crystal  space group  system  functional  remark  result
ZnInGaTe4  C2  biaxially strained by -1.5% in the (001) plane  PET-OMat-S (machine-learned potential)  -  volume 32.6 Å³ per atom
MnFePd3Ni3  P4mm  -1% biaxial strain in the (001) plane  GGA-PBEsol  -  density of states within about 0.2 eV of the Fermi level 0.685 states/eV per atom; spin polarisation near the Fermi level -37.75 %; largest spin moment on one atom 3.617 μB; energy relative to the unstrained cell 2.106 meV/atom; mean in-plane stress, positive in tension -2.427 GPa
La5Pb3  P6_3/mcm  -  PET-OMAD-S (machine-learned potential)  doubtful: it relaxed to a cell whose proportions differ from the given one's by over 8%  volume 33.2 Å³ per atom
TiTaNbSi3  I4mm  -  GGA-PBE  -  energy of formation -0.25 eV per atom
FeWS3Se  P3m1  -  rev-vdW-DF2  -  calculated band gap 0.00 eV
SnSSe  -  sheet  DFT-LDA  -  electron affinity 5.40 eV
SnHfO3  I4/m  -  HSE06@PBE  -  calculated smallest direct gap 2.413 eV
Ta3CN2  C2/m  -  r2SCAN meta-GGA  -  shortest distance from Ta to its first shell of neighbours 2.152 Å; longest distance from Ta to its first shell of neighbours 2.374 Å